In4Sn3 (R-3m); r2SCAN; colour CIELAB (L*) 95; colour CIELAB (a*) 0.00; colour CIELAB (b*) 0.00; colour CIELAB (C*) 0.00
ordered Mg<sub>0.5</sub>Zn<sub>1.5</sub>Rh (P2<sub>1</sub>/m); r2SCAN; colour CIELAB (L*) 80; colour CIELAB (a*) -1; colour CIELAB (b*) 9; colour CIELAB (C*) 9
intermetallic LaNi<sub>4</sub>Rh (Cmmm); r2SCAN; colour CIELAB (L*) 82; colour CIELAB (a*) 1; colour CIELAB (b*) 3; colour CIELAB (C*) 3
intermetallic VMo<sub>4</sub>Ir<sub>5</sub> (P4/mmm); r2SCAN; colour CIELAB (L*) 83; colour CIELAB (a*) -2; colour CIELAB (b*) -1; colour CIELAB (C*) 2
PdPtAl2 (P21); r2SCAN; colour CIELAB (L*) 74; colour CIELAB (a*) 8; colour CIELAB (b*) 1; colour CIELAB (C*) 8
Ca2MgRh5B2 (P4/mbm); r2SCAN; colour CIELAB (L*) 76; colour CIELAB (a*) 0.00; colour CIELAB (b*) 2; colour CIELAB (C*) 2
intermetallic Au<sub>2</sub>PbBi (Amm2); r2SCAN; colour CIELAB (L*) 86; colour CIELAB (a*) 1; colour CIELAB (b*) 3; colour CIELAB (C*) 3
scandium zirconium germanide ScZrGe (P4/nmm); r2SCAN; colour CIELAB (L*) 77; colour CIELAB (a*) -4; colour CIELAB (b*) 0.00; colour CIELAB (C*) 4